{"formula": "PbCrF6", "sg": "Fm-3m", "xc": "DFT-PBEsol", "elastic tensor component C44 [GPa]": 5.35, "highest spin magnetic moment among all atomic sites [μB]": 1.693, "ν_VRH": 0.356}
{"formula": "Sc4As2PSe", "sg": "P4/mmm", "xc": "LDA (VWN)", "density of electronic states g(E) within roughly 0.2 eV on either side of the Fermi level [states/eV per atom]": 0.235}
{"formula": "InSeBr", "sg": "P63mc", "xc": "HSE06+D3", "calculated direct gap Eg,dir [eV]": 2.613}
{"formula": "BaCuSF", "sg": "P4/nmm", "xc": "DFT-PBEsol", "remark": "without LO-TO splitting", "highest-frequency Γ mode without LO–TO splitting [1/cm]": 298}
{"formula": "SnSi3O8", "sg": "C2", "case": "under biaxial strain of +4.5% in the (001) plane", "xc": "rigid-ion Morse (force field)", "mean atomic volume [Å³ per atom]": 16.6}
{"formula": "Al6Ga2Rh", "sg": "P-62m", "xc": "DFT-r2SCAN", "lattice parameter a [angstrom]": 6.910, "unit-cell parameter c [angstrom]": 3.531, "density [g/cm^3]": 4.597, "average nearest-neighbour interatomic distance [angstrom]": 2.555}
{"formula": "Sb4TeSe3I4", "sg": "P3m1", "xc": "TM", "remark": "doubtful: it includes the strain energy of another functional's geometry", "heat of formation [eV atom⁻¹]": -0.40}
{"formula": "Ni3Sr4As", "sg": "Pmm2", "case": "fixed Sr4Ni3P cell", "xc": "DFT-PBEsol", "calculated band gap [eV]": 0.00}
{"formula": "Ta2O5", "sg": "Cmmm", "case": "input structure: Cmmm, No. 65", "xc": "TPSS", "heat of formation [eV atom⁻¹]": -2.82, "experimental value": "Ta2O5 (phase not stated): formation enthalpy -2050 kJ/mol, or -3.04 eV/atom (293 K)"}
{"formula": "GaAu", "sg": "P2_1/m", "case": "fixed AuAl cell", "xc": "DFT-PBEsol", "density of electronic states g(E) within roughly 0.2 eV on either side of the Fermi level [states/eV per atom]": 0.239, "GH [GPa]": 39.42, "Hill-averaged Young's modulus [GPa]": 107.0, "ν_VRH": 0.356, "longitudinal sound velocity vl (polycrystalline) [km/s]": 3.666, "polycrystalline transverse sound velocity [km/s]": 1.732}
{"formula": "Br", "sg": "Cmce", "case": "at 2 GPa", "xc": "rVV10", "remark": "doubtful", "mh* (harmonic average over directions) [mₑ]": 0.320}
{"formula": "Pt3ZrSe6Te2", "sg": "P3m1", "xc": "DFT-HSE06", "calculated band gap [eV]": 0.00}
{"formula": "NbMoCu2Al4", "sg": "C2", "xc": "MACE-MPA-0 (machine-learned potential)", "mean atomic volume [Å³ per atom]": 14.8}
{"formula": "Mo2Al2VC5", "sg": "R3m", "xc": "DFT-PBEsol", "density of electronic states g(E) within roughly 0.2 eV on either side of the Fermi level [states/eV per atom]": 0.402}
{"formula": "GaNiMg2O6", "sg": "R3", "xc": "SevenNet-l3i5 (machine-learned potential)", "mean atomic volume [Å³ per atom]": 9.8}
{"formula": "tetragonal MgF2", "case": "under biaxial strain of +3% in the (110) plane", "xc": "DFT-PBEsol", "elastic strain energy [meV atom⁻¹]": 13.96, "mean in-plane stress (negative in compression) [GPa]": 6.376}
{"formula": "Cu2Ag2EuBaGe4", "sg": "C222", "case": "+2% strain applied along the [001] axis", "xc": "DFT-PBEsol", "remark": "doubtful", "density of electronic states g(E) within roughly 0.2 eV on either side of the Fermi level [states/eV per atom]": 0.716}
{"formula": "PbSi5Ge6", "sg": "C222", "xc": "DFT-HSE06", "remark": "doubtful: it includes the strain energy of another functional's geometry", "heat of formation [eV atom⁻¹]": 0.10}
{"formula": "B2 CaO", "xc": "DFT-PBEsol", "CBM effective mass [mₑ]": 0.58, "experimental value": "CaO (phase not stated): electron mass 0.5 m_e (700 K, Hall mobility)"}
{"formula": "Ni2PtTa", "sg": "P4/mmm", "xc": "SevenNet-l3i5 (machine-learned potential)", "lowest optical-branch frequency at the BZ center (negative for an imaginary mode) [1/cm]": 46.52}
{"formula": "Ga3Y", "sg": "I4/mmm", "xc": "DFT-r2SCAN", "lattice parameter a [angstrom]": 7.385, "unit-cell parameter c [angstrom]": 11.46, "density [g/cm^3]": 6.334, "average nearest-neighbour interatomic distance [angstrom]": 2.788}
{"formula": "C22H18N2O2S4", "sg": "P2_1/c", "xc": "rVV10", "calculated band gap [eV]": 1.24}
{"formula": "Sn2Ir2Mg", "sg": "Pmmn", "xc": "SevenNet-l3i5 (machine-learned potential)", "heat of formation [eV atom⁻¹]": -0.36}
{"formula": "Fe2NbB4", "sg": "Immm", "xc": "DFT-PBEsol", "density [g/cm^3]": 7.015, "average nearest-neighbour interatomic distance [angstrom]": 1.935, "lattice parameter a [angstrom]": 2.990, "b [angstrom]": 3.131, "unit-cell parameter c [angstrom]": 12.54, "average Nb-site bond length (12 nearest neighbors) [angstrom]": 2.394}
{"formula": "CdK4Cl6", "sg": "R-3c", "case": "under biaxial strain of -1.5% in the (0001) plane", "xc": "DFT-HSE06", "(0001) out-of-plane strain [%]": 0.886}
{"formula": "Cr2W4NbZrN4", "sg": "I4mm", "case": "-1.2% strain applied along the [001] axis", "xc": "DFT-r2SCAN", "density of electronic states g(E) within roughly 0.4 eV on either side of the Fermi level [states/eV per atom]": 0.336, "elastic strain energy [meV atom⁻¹]": 2.602, "axial stress under uniaxial loading (tensile positive) [GPa]": -5.908}
{"formula": "NiPt2CoFe6", "sg": "P4mm", "xc": "TM", "remark": "doubtful: it includes the strain energy of another functional's geometry", "heat of formation [eV atom⁻¹]": -0.08}
{"formula": "ZrFeF6", "sg": "Fm-3m", "xc": "PBEsol+DMFT", "max. long-lived d moment (PM state) [μB]": 3.912, "largest instantaneous d-shell magnetic moment [μB]": 3.924}
{"formula": "VGaO4", "sg": "Cmcm", "xc": "rSCAN", "calculated band gap [eV]": 3.56}
{"formula": "Rh4Sb4SeS3", "sg": "R3", "case": "under biaxial strain of +1.5% in the (0001) plane", "xc": "DFT-HSE06", "calculated direct gap Eg,dir [eV]": 1.756, "mh* (harmonic average over directions) [mₑ]": 0.344, "elastic strain energy [meV atom⁻¹]": 6.226, "mean in-plane stress (negative in compression) [GPa]": 3.677}
{"formula": "PbHf3C2", "sg": "P6_3/mmc", "xc": "PET-MAD-S 1.6 (machine-learned potential)", "remark": "without LO-TO splitting", "highest-frequency Γ mode without LO–TO splitting [1/cm]": 573}
{"formula": "Ru3V", "sg": "Pm-3m", "xc": "GW (G0W0@PBEsol)", "calculated band gap [eV]": 0.00}